Computed values

Q: What does transition-state theory on HSE06-D3(BJ)//r2SCAN+rVV10 give for the reaction Si4H10(g) → Si2H5* + Si2H5* (dissociative adsorption) at the two atoms of one dimer (bare Si and bare Si) on otherwise Cl-terminated Si(001)-(2×1) (2.36 nm² cell) (remark: r2SCAN+rVV10 missed its lab check on barriers; a lower path may exist)?
A: The log10 of the rate constant in s⁻¹ from the adsorbed state at 800 °C is 9.1 and the log10 of the rate constant in s⁻¹ from the adsorbed state at 1000 °C is 9.7.

Task: estimate the transition-state theory on rev-vdW-DF2//r2SCAN+rVV10 result for the reaction N-H* + SiHCl3 → N-SiCl3* + H2 (first ligand exchange) on β-Si3N4(0001) (NH2: 6.0/nm², NH: 6.0/nm²) (1.50 nm² cell) (remark: r2SCAN+rVV10 missed its lab check on barriers).
Answer: log10 of the rate constant (s⁻¹) for reaction from the adsorbed state at 300 °C 2.1 and log10 of the rate constant (s⁻¹) for reaction from the adsorbed state at 400 °C 3.5

Q: What does transition-state theory on HSE06-D3(BJ)//r2SCAN+rVV10 give for the reaction La-O-H* + Hf(NMe2)4 → La-O-Hf(NMe2)3* + HNMe2 (next cycle's ligand exchange; following O-H* + LaCp3 → O-La(C5H5)2* + CpH and then O-La(C5H5)2* + H2O → O-La(C5H5)(OH)* + CpH and then O-La(C5H5)(OH)* + H2O → O-La(OH)2* + CpH; the grafted La is bonded to two O and two OH of the surface) on α-cristobalite SiO2(101) surface with a single-silanol density of 4.9 nm⁻² (1.63 nm² cell) (remark: r2SCAN+rVV10 missed its lab check on barriers; a barrierless path may exist; a lower path may exist; other bonds change too)?
A: The log10 of the rate constant in s⁻¹ from the adsorbed state at 100 °C is 2.9, the log10 of the rate constant in s⁻¹ from the adsorbed state at 200 °C is 4.9, the log10 of the rate constant in s⁻¹ from the adsorbed state at 300 °C is 6.3 and the log10 of the rate constant in s⁻¹ from the adsorbed state at 400 °C is 7.2.

Task: estimate the transition-state theory on rev-vdW-DF2//r2SCAN+rVV10 result for the reaction Si2H5* → SiH(SiH3)* + H* (decomposition of an adsorbed fragment; the group's H moves to a surface Si atom that is three or more bonds from its site, and its Si atom bonds to a surface Si atom that is bonded to its site) at the two atoms of one dimer (Si-Si2H5 and Si-H) on otherwise clean Si0.5Ge0.5(001)-2×1, strained to the lattice of Si (−2.0%) (2.36 nm² cell) (remark: r2SCAN+rVV10 missed its lab check on barriers; a lower path may exist; a spin crossing wasn't calculated; a structure isn't fully relaxed; one random arrangement of the alloy).
Answer: log10[k(400 °C)/s⁻¹] 4.7, log10[k(600 °C)/s⁻¹] 6.6, log10[k(800 °C)/s⁻¹] 7.7 and log10[k(1000 °C)/s⁻¹] 8.5

Task: estimate the transition-state theory on rev-vdW-DF2//r2SCAN+rVV10 result for the reaction H* + H* → H2(g) (recombinative desorption) with one atom from each of two neighbouring top atoms that aren't dimerised (GeH-H and GeH-H) on H-passivated Ge(001)-(2×1) with −1.5% biaxial in-plane strain (2.48 nm² cell) (remark: r2SCAN+rVV10 missed its lab check on barriers; a lower path may exist).
Answer: log10[k(300 °C)/s⁻¹] -0.6, log10[k(400 °C)/s⁻¹] 1.8 and log10[k(500 °C)/s⁻¹] 3.6